Simulation summary

## (010)-oriented SnSi2Ge3 surface (Imm2), d_slab = 6.1 Å, hydrogen termination
PBE0@PBE results
EA: 2.59 eV

## Ga2TeSe (P3m1), sheet, 3 layers
PBE+D3 results
remark: doubtful
ionisation energy: 5.23 eV

## BaSi6N8 (Imm2), C substituting for N (site 3 of 3), 1 in 16
HSE03 results
computed largest gap near E_F: 1.802 eV
computed E_LUMO − E_HOMO: 1.730 eV
total magnetic moment per cell: 1 μB
max. atomic spin moment m_s: 0.356 μB

## WGeSi (Cm), Bi(Ge) (next to 1 Ge, 4 Si and 5 W), 11.1% Bi substitution
DFT-PBE results
electronic DOS in a window of about ±0.4 eV centered on the Fermi energy: 0.244 states/eV per atom

## wurtzite CdS (P63mc)
HSE06@PBE results
computed band gap: 2.11 eV
expt.: band gap = 2.42 eV (hexagonal)

## YAlO3 (R-3c), (11-20) surface, 5.3 Å film
DFT-PBEsol results
EA: 2.35 eV

## (11-20)-oriented InScNP surface (R3m), t_film = 7.5 Å
DFT-PBEsol results
EA: 3.69 eV

## Zr2TaC2N (I4/mmm), (001) surface, 20.5 Å film
DFT (r2SCAN) results
electronic DOS in a window of about ±0.2 eV centered on the Fermi energy: 0.268 states/eV per atom

## BiSbSe3 (R3m)
PBE+D3(BJ) results
elastic stiffness constant C44: 29.90 GPa
ν_H: 0.241

## (11-20)-oriented alpha-CuGaO2 surface, t_film = 8.9 Å
r2SCAN+D4 results
EA: 3.71 eV

## HfZrSiGeO8 (I-4m2)
MACE-MPA-0 (machine-learned potential) results
Debye temperature Θ_D from the average sound velocity: 555.3 K

## SnPtS2Se2 (P2/m), freestanding sheet, N = 2 layers
DFT (LDA) results
computed smallest direct gap: 1.196 eV

## Sc2YInAl2N6 (P1), In(Sc)⁰ (site 1 of 2), supercell size: 36 atoms
hybrid DFT (HSE06) results
computed largest gap near E_F: 3.388 eV
computed E_LUMO − E_HOMO: 3.388 eV

## RuIr (R-3m)
DFT-PBE results
electronic DOS in a window of about ±0.2 eV centered on the Fermi energy: 0.889 states/eV per atom
Fermi velocity averaged over the Fermi surface: 7.201 10⁵ m/s

## HgSiN2 (R3m), Va(Hg)⁰, supercell size: 28 atoms
DFT-PBEsol results
average outward relaxation of the first-neighbor shell around the defect: -0.131 Å
largest displacement of a host atom: 0.267 Å

## ZrPtSi (Pnma), (001) surface, 11.3 Å film
PW91 results
remark: doubtful: it includes the strain energy of another functional's geometry
surface energy: 2.23 J m-2

## IrPtSi2 (P21/m), C(i)⁰, 32-atom supercell, referenced to the pure elements
DFT-PBE results
formation energy: 3.62 eV

## Pt5NiSi3 (Amm2), (010) surface, 11.3 Å film
DFT (r2SCAN) results
remark: doubtful: it includes the strain energy of another functional's geometry
surface energy: 1.51 J m-2

## (010)-oriented orthorhombic PdGe surface, t_film = 7.1 Å
DFT (r2SCAN) results
electronic DOS in a window of about ±0.4 eV centered on the Fermi energy: 0.403 states/eV per atom

## Mg2Zn3Te5 (R3m)
DFT-PBEsol results
a: 4.373 Å
unit cell dimension c: 54.31 Å
ρ_calc: 4.889 g cm⁻³
mean distance to the closest neighbouring atom: 2.666 Å
min. internuclear distance: 2.625 Å

## InAlN2 (P3m1), (11-20) surface, 6.6 Å film
PET-MAD-S 1.6 (machine-learned potential) results
surface energy: 1.56 J m-2

## TaNbGa6 (Cmme)
DFT-PBE results
formation energy: -0.25 eV/atom

## fcc Ir (Fm-3m), (111) surface, 8.9 Å film
DFT (LDA) results
electronic DOS in a window of about ±0.2 eV centered on the Fermi energy: 1.050 states/eV per atom

## Ge3Si (R3m), As substituting for Si, 1 in 7
DFT-PBEsol results
a: 3.998 Å
unit cell dimension c: 19.52 Å
mean dopant–neighbour distance over the 4 closest atoms: 2.517 Å
relative change in volume per atom: 1.517 %